{"compound": "triclinic Ge₃Si₄", "space_group": "No. 1", "system": "neutral Si_Ge center (site 1 of 6), Si-rich limit, 28-atom supercell", "method": "DFT-PBE", "formation energy E_f [eV]": 0.04}
{"compound": "rhombohedral GaAl₃PAs₃", "space_group": "No. 160", "system": "neutral Al_P center, 32-atom supercell, elemental reference states", "method": "MACE-MPA-0 (machine-learned potential)", "formation energy E_f [eV]": 1.92}
{"compound": "trigonal MgCd₂Hg₃Te₆", "space_group": "No. 156", "system": "neutral V_Cd center (site 2 of 2), 36-atom supercell, elemental reference states", "method": "PET-MAD-S 1.6 (machine-learned potential)", "formation energy E_f [eV]": 2.55}
{"compound": "trigonal ordered In₀.₂₅Al₀.₇₅N", "space_group": "No. 156", "system": "neutral V_In center (site 2 of 2), 48-atom supercell, elemental reference states", "method": "PET-OMat-S (machine-learned potential)", "formation energy E_f [eV]": 4.74}
{"compound": "Cd2Sb2O7", "space_group": "Fd-3m", "system": "neutral Sb vacancy, 44-atom cell, from the pure elements", "method": "DFT-r2SCAN", "remark": "doubtful: it includes the strain energy of another functional's geometry", "formation energy E_f [eV]": 13.80}
{"compound": "Hf5Nb3N8", "space_group": "P2/m", "system": "neutral Nb vacancy (site 1 of 2), 32-atom cell, from the pure elements", "method": "revPBE", "remark": "doubtful: it includes the strain energy of another functional's geometry", "formation energy E_f [eV]": 0.28}
{"compound": "hexagonal TaSnS₂", "space_group": "No. 194", "system": "neutral V_Sn center, 32-atom supercell, elemental reference states", "method": "DFT-r2SCAN", "remark": "doubtful: it includes the strain energy of another functional's geometry", "formation energy E_f [eV]": 0.55}
{"compound": "Nb₂InC MAX phase", "system": "neutral Nᵢ center, 32-atom supercell, elemental reference states", "method": "PET-MAD-S 1.6 (machine-learned potential)", "formation energy E_f [eV]": 0.55}